crystal  space group  theory  E_form [eV/atom]
PaAgF6  R-3m, rhombohedral  DFT-r2SCAN  -3.26
BiMgNa  P4/nmm, tetragonal  HSEsol  -0.51
Si2H6Cl  P1  r2SCAN+D4  -0.11
Cu4Ca3  R-3m, rhombohedral  DFT-r2SCAN  -0.09